CoCrFeO4 (space group Imma); PBE (remark: not the ground state); mean interatomic distance between chromium and its 6 nearest neighbouring atoms: 1.994 Å